Computed values

We ran ωB97M-V/C-PCM//B3LYP-D4 with no outer waters on the aqueous ([TeOF(OH)4]⁻ + 2 H⁺)/([TeOF(OH)2]⁻ + 2 H2O) half-cell (n = 2) (remark: the same calculation in ωB97M-V/SMD missed its lab check) and found that its standard reduction potential vs SHE is 0.99 V. When the one-electron reduction of [CuF2(H2O)4]⁺ to [CuF2(H2O)4] in aqueous solution is calculated with LC-ωPBE-D3(BJ)/SMD//B3LYP-D4 with no outer waters and a literature proton hydration energy (remark: the same calculation in ωB97M-V/SMD missed its lab check; the method's mean absolute error on like measurements is 0.44 V), the standard reduction potential vs SHE is 2.84 V. When the aqueous half-reaction [SnCl2(OH)2(H2O)2] + 2 H⁺ + 2 e⁻ ⇌ [SnCl2(H2O)] + 3 H2O is calculated with ωB97M-V/SMD//B3LYP-D4 with 12 explicit outer waters (remark: the method's mean absolute error on like measurements is 0.19 V), the standard reduction potential vs SHE is 0.19 V. We ran PBE0-D3(BJ)/SMD//B3LYP-D4 with no outer waters and a literature proton hydration energy on aqueous [GeF2(OH)2(H2O)2] + 2 e⁻ ⇌ [GeOF2]²⁻ + 3 H2O (remark: the same calculation in ωB97M-V/SMD missed its lab check; the method's mean absolute error on like measurements is 0.38 V) and found that its standard reduction potential vs SHE is -0.85 V. When the aqueous half-reaction [WO2Cl2(OH)(H2O)]⁻ + e⁻ ⇌ [WOCl2(OH)3]²⁻ is calculated with LC-ωPBE-D3(BJ)/SMD//B3LYP-D4 with no outer waters and a literature proton hydration energy (remark: the same calculation in ωB97M-V/SMD missed its lab check; the method's mean absolute error on like measurements is 0.44 V), the standard reduction potential vs SHE is -0.72 V. We ran ωB97M-V/SMD//B3LYP-D4 with no outer waters and a literature proton hydration energy on the aqueous [WOF4(OH)]⁻/[WOF4(OH)]²⁻ couple (remark: this method missed its lab check; the method's mean absolute error on like measurements is 0.49 V) and found that its standard reduction potential vs SHE is -0.49 V. When the aqueous half-reaction [TiF3(H2O)3]⁺ + e⁻ ⇌ [TiF3(H2O)3] is calculated with r2SCAN-D4/SMD//B3LYP-D4 with 12 explicit outer waters (remark: the method's mean absolute error on like measurements is 0.30 V), the standard reduction potential vs SHE is -0.43 V. We ran r2SCAN-D4/SMD//B3LYP-D4 with 12 explicit outer waters on the half-cell reaction [WOF3(OH)(H2O)]⁻(aq) + H⁺(aq) + e⁻ ⇌ [WF3(OH)2(H2O)]⁻(aq) (remark: the method's mean absolute error on like measurements is 0.30 V; a species may have a lower form) and found that its standard reduction potential vs SHE is -1.09 V.